## HfTaN3 in R-3
r2SCAN results
E_form: -1.52 eV/atom

## tetragonal LiMgVO4 in I-4, no. 82, neutral vacancy on the oxygen sublattice
r2SCAN+U results
net magnetic moment of the vacancy supercell relative to the pristine supercell: 0.00 Bohr magnetons

## TiTaB3 in Cmcm
PBEsol results
E_form: -1.01 eV/atom

## monoclinic Hg3Cd4O6(OH)Cl in P21/c, no. 14
r2SCAN+rVV10 results
E_form: -0.99 eV/atom

## orthorhombic Cs3Ba2Nb2O8 in Cmcm, no. 63
r2SCAN+rVV10 results
cell volume per atom: 22.6 Å^3/atom

## MgCrO4 in P-1
r2SCAN results
E_form: -2.24 eV/atom
measured: MgCrO4 (phase not stated): formation enthalpy = -321.1 kcal/mol, or -2.321 eV/atom (298 K)

## monoclinic FeAl in P21/m, no. 11
r2SCAN, from the Fermi surface results
average unscreened plasma frequency: 2.82 eV

## tetragonal ZrAl2Ge in I4/mmm, no. 139, compare: mixture
PBEsol results
GGA-PBEsol atomic volume: 17.04 Å^3/atom
PBEsol formation enthalpy ΔHf at 0 K: -0.505 eV/atom

## CaY4AgSiBi in Fmmm, neutral Bi vacancy
PBEsol results
net magnetic moment of the vacancy supercell relative to the pristine supercell: 0.00 Bohr magnetons

## tetragonal ordered BaHf0.5Zr0.5N2 in I-4, no. 82
r2SCAN results
cell volume per atom: 19.3 Å^3/atom

## cubic perovskite SrNbO3
r2SCAN results
mean specific surface energy of the Wulff polyhedron: 1.36 J/m^2
flatness of the equilibrium crystal shape: 1
elongation of the crystal's equilibrium form: 1
sphericity of the Wulff shape: 0.98
nanoparticle formation energy (size 5 nm): -2.953 eV/atom

## MnP-type NiGe, (011) surface plane, slab: large
BEEF-vdW, on RPBE's structures results
C adsorption energy (BEEF-vdW): 3.02 eV
BEEF-vdW adsorption energy of CH3: 0.30 eV
ΔΔE_ads(C − CH3) from DFT with BEEF-vdW: 2.72 eV

## BaBi2O6 in P-31m
r2SCAN+rVV10 results
E_form: -1.54 eV/atom

## cubic CuCo5Se8 in F-43m, no. 216, (210) surface plane
r2SCAN results
specific surface energy: 0.84 J/m^2

## cubic Ge(SeO3)2 in Pa-3, no. 205
r2SCAN+rVV10 results
cell volume per atom: 12.9 Å^3/atom

## orthorhombic CsKAgNbS4 in Fdd2, no. 43
r2SCAN+rVV10 results
E_form: -1.19 eV/atom